Calculated properties

the gas-phase dissociation tBuCHO → (CH3)3CCO + H, parent molecule: 2,2-dimethylpropanal by PBE0-D3(BJ)//ωB97X-D3(BJ) (remark: not checked against measurements) → bond strength (BDE, 0 K) 3.65 eV